| formula | symmetry | theory | remark | V/N [Å³/atom] |
|---|---|---|---|---|
| yttrium palladium silicide Y2PdSi | Amm2, No. 38 | WC | doubtful: the cell isn't fully relaxed | 21.8 |
| Sn3Pb2Si3 | Amm2 | DFT-HSE06 | - | 30.1 |